Compound  Symmetry  System  Functional  Result
barium diselenide (BaSe₂)  C2/c, no. 15  temperature: 600, bands: hse06, carriers: electrons, doping: 19  AMSET without the carriers' screening of phonons (r²SCAN's bands fitted to HSE06's, with spin-orbit coupling)  electron mobility at 600 K (AMSET) 20 cm²/Vs; electron mobility μe at 600 K along the second-highest-mobility axis (AMSET) 12 cm²/Vs; POP share of the total electron scattering rate at 600 K (pure crystal) 87 %; intrinsic electron–polar-phonon scattering rate at 600 K 259.7 per ps; AMSET carrier mobility at an n-type doping level of 10¹⁹ cm⁻³ and T = 600 K 18 cm²/Vs; electrical conductivity at an electron concentration of 10¹⁹ cm⁻³ and 600 K (AMSET) 28 S/cm
Bi₂Se₂S  Pnma, no. 62  -  AMSET without the carriers' screening of phonons (r²SCAN's bands fitted to HSE06's, with spin-orbit coupling)  electron mobility at 600 K (AMSET) 22 cm²/Vs; (S²σ)_max (n-type, T = 600 K, AMSET) 4.8 μW/(cm K²); AMSET thermopower at n = 10¹⁹ cm⁻³ and T = 600 K -302 uV/K; maximum figure of merit zT under electron doping at 600 K using an assumed lattice thermal conductivity 0.25; electron mobility μe at 600 K along the second-highest-mobility axis (AMSET) 20 cm²/Vs; intrinsic electron–polar-phonon scattering rate at 600 K 176.1 per ps
Sr₃LuBi₃  P2₁3, no. 198  temperature: 600, bands: hse06, carriers: electrons, doping: 19  AMSET without the carriers' screening of phonons (r²SCAN's bands fitted to HSE06's, with spin-orbit coupling)  electron mobility at 600 K (AMSET) 5 cm²/Vs; electron mobility μe at 600 K along the second-highest-mobility axis (AMSET) 5 cm²/Vs; POP share of the total electron scattering rate at 600 K (pure crystal) 96 %; intrinsic electron–polar-phonon scattering rate at 600 K 262.1 per ps; AMSET carrier mobility at an n-type doping level of 10¹⁹ cm⁻³ and T = 600 K 5 cm²/Vs; electrical conductivity at an electron concentration of 10¹⁹ cm⁻³ and 600 K (AMSET) 8 S/cm
YAgMgTe₃  R3m, no. 160  temperature: 600, bands: hse06, carriers: electrons, doping: 19  AMSET without the carriers' screening of phonons (r²SCAN's bands fitted to HSE06's, with spin-orbit coupling)  electron mobility at 600 K (AMSET) 10 cm²/Vs; electron mobility μe at 600 K along the second-highest-mobility axis (AMSET) 16 cm²/Vs; POP share of the total electron scattering rate at 600 K (pure crystal) 96 %; intrinsic electron–polar-phonon scattering rate at 600 K 224.4 per ps; AMSET carrier mobility at an n-type doping level of 10¹⁹ cm⁻³ and T = 600 K 9 cm²/Vs; electrical conductivity at an electron concentration of 10¹⁹ cm⁻³ and 600 K (AMSET) 15 S/cm